Simulation summary

Crystal	Space group	Theory	Result
C3H7NNiO7	P212121	hybrid DFT (HSE06)	sizes of the largest moments within atomic spheres (Ni) 1.73 μB
KIn2CrCl6	P21/c	hybrid DFT (HSE06)	sizes of the largest moments within atomic spheres (Cr) 2.76 μB
Cu$_2$Co$_3$MnO$_8$	P4$_3$32, #212	hybrid DFT (HSE06)	sizes of the largest moments within atomic spheres (Mn) 2.92 μB; sizes of the largest moments within atomic spheres (Cu) 0.51 μB
rhombohedral Mg2CoWO6	R3, rhombohedral	hybrid DFT (HSE06)	sizes of the largest moments within atomic spheres (Co) 2.58 μB